| Crystal | Space group | Method | Crystal density [g/cm³] | Energy above the convex hull of competing phases [meV/atom] | Crystal binding energy relative to isolated atoms [eV/atom] |
|---|---|---|---|---|---|
| CaBi2SnO8 | C2/m, #12 | r²SCAN | 7.20 | 56 | 4.27 |
| Ba3YInSb4 | Pnma | r²SCAN | 5.40 | 81 | 3.64 |